Calculated properties

Task: estimate the TASK on r2SCAN geometries result for Si-substituted ZnO (P63mc, Zn-site dopant fraction 1.39%, dopant density 5.9×10²⁰ cm⁻³) (periodically doped with neutral impurities, r2SCAN cell parameters from before doping, excluding SOC) (remark: not checked against measurements).
Answer: band velocity relative to the undoped band's (corrected for the array's band folding, at the Fermi surface) 1, spectral weight kept by the unfolded band (at the Fermi surface) 97 %, share of the band on Si (at the Fermi surface) 0.3 % and share of the band on the replaced atom before doping (at the Fermi surface) 0.6 %

Task: estimate the r2SCAN+rVV10 result for the reaction O-H* + APTES → O-Si(OEt)2(C3H8N)* + EtOH (APTES = (3-aminopropyl)triethoxysilane) on a-HfO2 with an OH site density of 6.7 sites/nm² (1.19 nm² periodic slab model) (remark: one patch of a glass that a learned potential made).
Answer: length of the new Si-O bond in the product 1.59 Å

Task: estimate the PBEsol result for a single Al adatom on α-cristobalite SiO2(101) with 4.9 single silanols per nm² (before reaction with the surface) (remark: the same calculation in r2SCAN+rVV10 missed its lab check).
Answer: binding energy against the free atom (positive if bound) 0.80 eV

Q: What does HSE06 give for Li adatom defect on a suspended 1T-PtSe2 monolayer?
A: The most stable charge with Fermi level in mid gap is 1 e, the highest stable charge is 1 e and the lowest stable charge is -1 e.

Task: estimate the HSE06 result for Ca on Sn's site in Zn2SnO4 [P4122] (with the pure elements as reservoirs) (remark: not checked against measurements).
Answer: formation energy with Fermi level in mid gap 1.32 eV, most stable charge with Fermi level in mid gap -2 e, formation energy with Fermi level at valence band top (charge +2) 0.38 eV, formation energy with Fermi level at valence band top (charge +1) 0.53 eV, formation energy with Fermi level at valence band top (charge 0) 1.76 eV and formation energy with Fermi level at valence band top (charge -2) 4.66 eV

Task: estimate the RPBE result for Cu (fcc) sigma-3 (111)[1-10] symmetric tilt grain boundary containing Co (area per solute atom of 0.66 nm²) (remark: the same calculation in r2SCAN missed its lab check).
Answer: segregation energy from a substitutional site in bulk Cu (negative if bound) (most stable site) 0.01 eV

Task: estimate the HSE06 on r2SCAN+rVV10 geometries result for polar orthorhombic (Pca2_1) Hf0.5Zr0.5O2, Al on 6.25% of cation sites, Y on 6.25% of cation sites, compensating O vacancies on 3.12% of O sites (cell and ions relaxed to zero stress, single Hf14Zr14Al2Y2O62 SQS cell) (remark: not checked against measurements).
Answer: calculated band gap (counting any defect levels) 5.11 eV

Task: estimate the r2SCAN+rVV10//rev-vdW-DF2 result for Ni(iPr-amd)2 adsorbed on Ni/Si-terminated NiSi(111) precovered with 2.6 H per nm² (1.54 nm² cell, iPr-amd: N,N'-diisopropylacetamidinate) (remark: the same calculation in rev-vdW-DF2 missed its lab check on clean surfaces; the surface itself rearranges; the layer rearranges into a higher form than its reference, and a lower one may exist).
Answer: adsorption energy (negative if bound) -3.13 eV

Task: estimate the HSE06 on r2SCAN+rVV10 geometries result for N impurity replacing O at the 180° DW on (010) in the polar o-phase (Pca2_1) of ZrO2 (opposite tetragonal distortion in the two domains, polar layers in registry, Pbca at the wall, q = -1, defect at (0.25, 0.75, 0.25) in the paraelectric parent cell, 3-fold O site, areal defect density 1/(54 Å²)) (remark: not checked against measurements; uncorrected for its images' field, which can attract the wall).
Answer: binding energy to the wall (positive if they attract) 0.064 eV and size of its energy difference between the two domains 0.001 eV

Task: estimate the r2SCAN+rVV10 result for wurtzite AlN with Ga on 12.5% of the cation sites and Lu on 12.5% of the cation sites (stress-free, one quasi-random Al36Ga6Lu6N48 cell).
Answer: volume per cation site 22.30 Å³, c/a ratio 1.590 and mean internal parameter u 0.3833

Task: estimate the r2SCAN result for the Ge PKA in cubic germanium (Ge) [Fd-3m] (PKA coordinated by 4 Ge, 144-atom supercell, 0 K, recoil direction [0.69 1 -0.38], 54° from the direction to a bonded neighbor, impact parameter 1.3 Å with the Ge atom 4.5 Å ahead, single trajectory, PKA energy 27.1 eV) (remark: not checked against measurements).
Answer: potential energy over the perfect crystal's (at the trajectory's highest frame) 20.87 eV

Q: What does r2SCAN+rVV10 give for the reaction Ru(PhEt)(Et-chd) → Ru(PhEt)* + Et-chd (Ru(PhEt)(Et-chd) = (1-ethyl-1,4-cyclohexadiene)(ethylbenzene)ruthenium) at a full inhibitor layer of acetic acid (bound by AcOH + NH2* → C2H3O2* + NH3; 4.3 per nm²) on amorphous Si3N4 with 4.3 NH2 and 4.3 NH per nm² (1.16 nm² cell) (remark: not checked against measurements; a spectator ligand has slipped on or left its metal; its edge-sharing tetrahedra may be unusually reactive; one patch of a glass that a learned potential made; the separated products may be too high; the slab has a lower form)?
A: The reaction energy (from the separated reactants to the separated products) is 2.21 eV.

Q: What does r2SCAN+rVV10 give for tetrakis(dimethylamido)hafnium adsorbed on a full inhibitor layer of butanethiol (bound by BuSH + OH* → C4H9S* + H2O; 3.1 per nm²) on amorphous Ta2O5 with 4.7 OH per nm² (1.27 nm² cell) (remark: one patch of a glass that a learned potential made; the slab has a lower form)?
A: The shortest distance from the molecule's Hf to an inhibitor's S is 2.71 Å, the shortest distance from the molecule's N to the surface's Ta is 2.19 Å, the height of the precursor's Hf above the undisturbed layer's top heavy atom is -1.2 Å and the net Bader charge of the adsorbed molecule is 0.11 e.

Q: What does LDA on r2SCAN geometries give for the intrinsic I2 fault on the (0001) plane in hexagonal aluminium nitride (AlN) [P6_3mc] (ε∥ = +2% (biaxial, in-plane, tension positive))?
A: The step in an electron's potential energy across the fault (going towards the cation face) is -0.701 eV.

Task: estimate the transition-state theory on RPBE//r2SCAN+rVV10 result for the reaction O-AlCl2* + H2O → O-AlCl(OH)* + HCl (co-reactant's ligand exchange; following O-H* + AlCl3 → O-AlCl2* + HCl; the grafted Al is bonded to one O and one OH of the surface) on amorphous InGaZnO4 surface bearing 6.9 OH groups per nm² (1.16 nm² simulation cell) (remark: r2SCAN+rVV10 missed its lab check on barriers; a higher saddle may lie on the way; one patch of a glass that a learned potential made; the barrier may be largely the molecule's release from another site; the products lie above the transition state).
Answer: log10 of the rate of crossing the barrier in s⁻¹ (from the gas at 1 Torr, per free site, 100 °C) -6.5, log10 of the rate of crossing the barrier in s⁻¹ (from the gas at 1 Torr, per free site, 200 °C) -4.8, log10 of the rate of crossing the barrier in s⁻¹ (from the gas at 1 Torr, per free site, 300 °C) -3.6, log10 of the rate of crossing the barrier in s⁻¹ (from the gas at 1 Torr, per free site, 400 °C) -2.8, log10 of the rate constant of crossing the barrier in s⁻¹ (from the adsorbed state, 100 °C) 1.3 and log10 of the rate constant of crossing the barrier in s⁻¹ (from the adsorbed state, 200 °C) 3.7

Task: estimate the LDA result for a bilayer of GaSe-type In2SSe (Se-In-In-S from the bottom) on InSe in AbbA BaaB stacking (stacking notation starts at the bottom, capitals mark anions, common in-plane lattice imposed on the layers) (remark: not checked against measurements).
Answer: valence band maximum relative to the vacuum above -6.068 eV and conduction band minimum relative to the vacuum above -4.930 eV

Task: estimate the ωB97M-V/SMD//B3LYP-D4 result for the second intermediate in the aqueous cleavage of the Si-N bond of Si(NH2)3-NHCH3 (a cluster model of SiCN) by F⁻ (3 further explicit waters, etchant at 1 mol/L, associative path; at this point: adduct).
Answer: Si-N Wiberg bond order (bond to the leaving group) 0.41, intrinsic atomic orbital charge on the central Si 1.75 e, intrinsic atomic orbital charge on the leaving N -0.64 e and Si-F Wiberg bond order (new bond) 0.47

Task: estimate the optB88-vdW//r2SCAN+rVV10 result for the reaction C3H9OSi* + H2 → C3H10OSi + H* at a full inhibitor layer of hexamethyldisilazane (bound by SiMe3(NHSiMe3) + H* → SiC3H9* + SiC3H11N; 2.7 per nm²) on a-Al2O3 with an OH site density of 7.2 sites/nm² (1.11 nm² periodic slab model) (remark: r2SCAN+rVV10 missed its lab check on layers' densities and losses; one patch of a glass that a learned potential made; the slab has a lower form).
Answer: activation barrier (from the adsorbed state) 1.77 eV, transition-state energy (relative to the separated reactants) 1.69 eV, reaction energy (from the separated reactants to the adsorbed products) 1.04 eV, reaction energy (from the separated reactants to the separated products) 2.39 eV and desorption energy of the gaseous product 1.35 eV

Q: What does r2SCAN give for Si replacing Ti at the (131) twin boundary in C54-phase TiSi2 (one antisite atom per 0.73 nm², with a the shortest axis and c the longest) (remark: not checked against measurements)?
A: The Rice-Wang change in the work of separation per antisite atom (negative if embrittling) (antisite atom at its most stable site on either fracture surface) is -1.98 eV, the change in the work of separation per area (antisite atom at its most stable site on either fracture surface) is -0.43 J/m² and the free-surface segregation energy from a substitutional site in bulk TiSi2 (negative if bound) (antisite atom at its most stable site on either fracture surface) is -3.20 eV.

Task: estimate the r2SCAN+rVV10//rev-vdW-DF2 result for Mo(N(CH3)2)(NH3) adsorbed on Mo/N-terminated β-Mo2N(001) (remark: the same calculation in rev-vdW-DF2 missed its lab check).
Answer: formation energy (against Mo(s), CH4(g), NH3(g) and H2(g)) 1.08 eV

Task: estimate the r2SCAN+rVV10//rev-vdW-DF2 result for the reaction HCl* + O* → OH* + Cl* on Si-terminated hexagonal MoSi2(10-11) (remark: not checked against measurements).
Answer: reaction energy (each species adsorbed separately) -1.45 eV

Task: estimate the r2SCAN+rVV10//rev-vdW-DF2 result for COOH* dissociation to COH* + O* at the (0001) surface of cobalt (remark: not checked against measurements).
Answer: reaction energy (each species adsorbed separately) -0.12 eV

Q: What does ωB97M-V//ωB97X-D3(BJ) give for the gas-phase dissociative ionization e⁻ + GeH2(PMe3) → GeH(PMe3)⁺ + H + 2 e⁻ (remark: not checked against measurements)?
A: The thermochemical threshold energy at 0 K is 9.01 eV.

Task: estimate the r2SCAN-D4//ωB97X-D3(BJ) result for gaseous ZrFCl (name: chlorofluorozirconium) (remark: not checked against measurements).
Answer: adiabatic ionization energy 7.20 eV and vertical electron affinity 1.06 eV

Task: estimate the r2SCAN+rVV10 result for zinc and niobium co-doped GaN, rocksalt phase, at 25% and 12.5% of the cation sites, respectively (cell and ions relaxed to zero stress, single Ga30Zn12Nb6N48 SQS cell).
Answer: volume per cation site 19.63 Å³

Task: estimate the ωB97M-V/SMD//B3LYP-D4 result for the hydrolysis of the Si–N linkage of the Si(NH2)2-NH moiety in a ring-shaped silicon nitride model cluster, Si(NH2)2NH(SiH2NH), in water with H3O⁺ acting as the acid (plus 3 explicit H2O, etchant conc. 1 M, proceeding associatively) (remark: this method missed its lab check; in ωB97M-V/SMD it lies below a neighboring minimum, so is no barrier from that side).
Answer: Gibbs energy of the second transition state relative to the separated reactants (H transfer, 25 °C) -7.0 kJ/mol and Gibbs energy of the third transition state relative to the separated reactants (2 H transfers, 25 °C) -10.9 kJ/mol

Q: What does TASK on r2SCAN geometries give for 4H-SiC (P63mc) at a substitutional N doping level of 3.8×10²⁰/cm³ (0.781% of C lattice sites) (ordered neutral h-site dopants, 4 Si neighbors, undoped-host lattice (r2SCAN), site sym. 3m, w/o SOC) (remark: the same calculation in HSE06 missed its lab check; another form is close in energy, and other methods may prefer it)?
A: The calculated change in the band gap (undoped host with as many electrons in jellium) is -0.010 eV, the optical effective mass (undoped host with as many electrons in jellium) is 0.390 m_e and the unscreened plasma energy (undoped host with as many electrons in jellium) is 1.16 eV.

Task: estimate the rev-vdW-DF2 result for Si2H6 adsorbed on Mo(110) with an Br precoverage of 3.6 nm⁻² (periodic surface cell of 1.12 square nanometres) (remark: this method missed its lab check on clean surfaces; it may split as it lands).
Answer: adsorption energy (negative if bound) -1.97 eV

Task: estimate the RPBE on rescaled rev-vdW-DF2 geometries result for Hf in place of one Pt atom 4.6 Å below the Pt(111) surface (remark: the same calculation in rev-vdW-DF2 missed its lab check on pure metals).
Answer: substitution energy (Hf taken from solid Hf, Pt returned to solid Pt) -4.50 eV

Q: What does HSE06 (relaxed in HSE06) give for an interstitial N2 molecule in amorphous In-Zn oxide (In:Zn = 5:1) (at a site beside a void where it rests at charge 0 as an N2 molecule, with N bonded to no metal, and N bonded to In at 2.61 Å, Fermi level at the conduction band minimum, against N2 gas) (remark: a learned potential made the glass; not checked against measurements; without dispersion; one site in one model)?
A: The formation energy (charge 0) is 1.24 eV.

Q: What does r2SCAN give for a silicon dangling bond back-bonded to three oxygen atoms near the interface of SiO2 with Si0.75Ge0.25(001) coherently strained to Si (3.6 Å into the amorphous SiO2 from interface 2, total charge 0, reaction: Si-H + HCl → Si-Cl + H2) (remark: one path at one site in one model; not checked against measurements)?
A: The forward barrier is 1.57 eV, the reverse barrier is 2.07 eV and the reaction energy (final less initial state) is -0.50 eV.

Q: What does RPBE ΔSCF on r2SCAN+rVV10 geometries give for a C atom (in C7H5O2Ru; bonded to O and Ru, and to 3 Ru of the surface; one of 2 alike) of reacted RuCpEt(CO)2 (split into C7H5O2Ru (on Ru) and C2H5 (on Ru)) on Ru(0001), with a quarter layer of O in hcp hollows (2×2) (coverage 0.99 per nm²) (remark: its lab check passed, but had no case like this; other products may be lower)?
A: The core-level C 1s binding energy (from the Fermi level, calibrated to one measured line) is 285.53 eV.